[HSE06] zirconium dibromide in R3m: theoretical minimum direct energy gap = 1.90 eV
[HSE06] Ca3YSbTe3 in Pm-3m: D_calc = 4.71 g cm⁻³, energy relative to competing phases = 174 meV atom⁻¹